Simulation summary

Calculations on RuCo2PdSi8 (Pmmm) (at 8 GPa) with GGA-PBEsol yield an average DOS within approximately ±0.4 eV of the Fermi level of 0.294 states/eV per atom.
Calculations on monoclinic SnGeSi5C5 (#8) (+1% equibiaxial strain in (001)) with GFN1-xTB (tight binding) yield an average DOS within approximately ±0.4 eV of the Fermi level of 0.186 states/eV per atom.